MACE-MPA-0 (machine-learned potential) run on rhombohedral Sr8SnPbO12 in R-3 finished: enthalpy of formation = -2.52 eV/atom
r2SCAN run on BaPdAg2 in R-3m finished: enthalpy of formation = -0.27 eV/atom